{"compound": "4H-SiC", "system": "complex formed by a sulfur-for-carbon substitution and a vacancy on the carbon sublattice, lowest-energy configuration for each charge state", "method": "HSE06", "remark": "not checked against measurements", "P_min (q = +2, EF at VBM), lowest principal value of the elastic dipole tensor Pij (P > 0 for expansion) [eV]": 4.0, "median eigenvalue of Pij for q = +2 and EF = Ev (positive = lattice expansion) [eV]": 5.6, "largest eigenvalue of the defect force-dipole tensor at charge +2, with the Fermi level at the valence band edge (positive when the defect expands the lattice) [eV]": 23.6}
{"compound": "zinc blende BN", "system": "complex formed by a zirconium-for-boron substitution and a vacancy on the boron sublattice, at the global minimum of its migration energy profile", "method": "PBEsol", "remark": "not checked against measurements", "P_min (q = -2, EF at VBM), lowest principal value of the elastic dipole tensor Pij (P > 0 for expansion) [eV]": 13.9, "median eigenvalue of Pij for q = -2 and EF = Ev (positive = lattice expansion) [eV]": 45.0, "largest eigenvalue of the defect force-dipole tensor at charge -2, with the Fermi level at the valence band edge (positive when the defect expands the lattice) [eV]": 56.5}
{"compound": "Ge", "system": "complex formed by silicon at a substitutional site and a fluorine interstitial, lowest-energy configuration for each charge state", "method": "r2SCAN", "P_min (q = -1, EF at VBM), lowest principal value of the elastic dipole tensor Pij (P > 0 for expansion) [eV]": -0.1, "median eigenvalue of Pij for q = -1 and EF = Ev (positive = lattice expansion) [eV]": 2.9, "largest eigenvalue of the defect force-dipole tensor at charge -1, with the Fermi level at the valence band edge (positive when the defect expands the lattice) [eV]": 2.9}
{"compound": "Si", "system": "complex formed by gold at a substitutional site and antimony at a substitutional site, lowest-energy configuration for each charge state", "method": "DD-r2SCAN", "remark": "the spin is unsure", "P_min (q = +1, EF at VBM), lowest principal value of the elastic dipole tensor Pij (P > 0 for expansion) [eV]": 1.6, "median eigenvalue of Pij for q = +1 and EF = Ev (positive = lattice expansion) [eV]": 9.1, "largest eigenvalue of the defect force-dipole tensor at charge +1, with the Fermi level at the valence band edge (positive when the defect expands the lattice) [eV]": 16.7}
{"compound": "monoclinic ZrO2", "space_group": "P21/c", "system": "Ca on Zr's site next to Nb on Zr's site, in its lowest form at each charge", "method": "r2SCAN", "remark": "not checked against measurements", "P_min (q = -1, EF at VBM), lowest principal value of the elastic dipole tensor Pij (P > 0 for expansion) [eV]": 1.9, "median eigenvalue of Pij for q = -1 and EF = Ev (positive = lattice expansion) [eV]": 2.3, "largest eigenvalue of the defect force-dipole tensor at charge -1, with the Fermi level at the valence band edge (positive when the defect expands the lattice) [eV]": 8.4}
{"compound": "β-Si3N4", "space_group": "P63/m", "system": "Hf on Si's site next to a vacancy of N, in its lowest form at each charge", "method": "r2SCAN", "remark": "not checked against measurements", "P_min (q = -1, EF at VBM), lowest principal value of the elastic dipole tensor Pij (P > 0 for expansion) [eV]": 10.0, "median eigenvalue of Pij for q = -1 and EF = Ev (positive = lattice expansion) [eV]": 13.1, "largest eigenvalue of the defect force-dipole tensor at charge -1, with the Fermi level at the valence band edge (positive when the defect expands the lattice) [eV]": 18.3}
{"compound": "Te1 Zn1", "system": "complex formed by a phosphorus-for-tellurium substitution and a hydrogen interstitial, lowest-energy configuration for each charge state", "method": "r2SCAN", "remark": "not checked against measurements", "lowest eigenvalue of the elastic dipole tensor in charge state 0 (positive for lattice expansion) [eV]": -2.4, "middle principal value of the elastic dipole tensor Pij at q = 0 (positive = expands the crystal) [eV]": -2.4, "maximum eigenvalue of the elastic dipole tensor Pij for q = 0 (positive = expansive) [eV]": 0.3}
{"compound": "α-quartz SiO2", "space_group": "P3221", "system": "C on Si's site next to Mg on Si's site, in its lowest form at each charge", "method": "DD-r2SCAN", "remark": "depends on the cell's size; not checked against measurements", "lowest eigenvalue of the elastic dipole tensor in charge state 0 (positive for lattice expansion) [eV]": -17.5, "middle principal value of the elastic dipole tensor Pij at q = 0 (positive = expands the crystal) [eV]": 3.4, "maximum eigenvalue of the elastic dipole tensor Pij for q = 0 (positive = expansive) [eV]": 9.0}
{"compound": "Ga1 P1", "system": "molybdenum-for-gallium substitution, lowest-energy configuration for each charge state", "method": "DD-r2SCAN", "remark": "not checked against measurements", "lowest eigenvalue of the elastic dipole tensor in charge state 0 (positive for lattice expansion) [eV]": 0.9, "middle principal value of the elastic dipole tensor Pij at q = 0 (positive = expands the crystal) [eV]": 0.9, "maximum eigenvalue of the elastic dipole tensor Pij for q = 0 (positive = expansive) [eV]": 2.3}
{"compound": "monoclinic HfO2", "system": "complex formed by a scandium-for-hafnium substitution and a tungsten-for-hafnium substitution, lowest-energy configuration for each charge state", "method": "r2SCAN", "remark": "the supercell may bias an open shell's anisotropy; not checked against measurements", "P_min (q = -1, EF at VBM), lowest principal value of the elastic dipole tensor Pij (P > 0 for expansion) [eV]": -5.6, "median eigenvalue of Pij for q = -1 and EF = Ev (positive = lattice expansion) [eV]": -3.8, "largest eigenvalue of the defect force-dipole tensor at charge -1, with the Fermi level at the valence band edge (positive when the defect expands the lattice) [eV]": 1.2}
{"compound": "bixbyite Sc2O3", "system": "germanium interstitial, at the global minimum of its migration energy profile", "method": "HSE06", "remark": "not checked against measurements", "P_min (q = +4, EF at VBM), lowest principal value of the elastic dipole tensor Pij (P > 0 for expansion) [eV]": 13.4, "median eigenvalue of Pij for q = +4 and EF = Ev (positive = lattice expansion) [eV]": 13.4, "largest eigenvalue of the defect force-dipole tensor at charge +4, with the Fermi level at the valence band edge (positive when the defect expands the lattice) [eV]": 16.7}
{"compound": "As1 Ga1", "system": "complex formed by a nitrogen-for-arsenic substitution and a tin-for-gallium substitution, lowest-energy configuration for each charge state", "method": "r2SCAN", "P_min (q = -1, EF at VBM), lowest principal value of the elastic dipole tensor Pij (P > 0 for expansion) [eV]": -9.6, "median eigenvalue of Pij for q = -1 and EF = Ev (positive = lattice expansion) [eV]": -9.6, "largest eigenvalue of the defect force-dipole tensor at charge -1, with the Fermi level at the valence band edge (positive when the defect expands the lattice) [eV]": 6.3}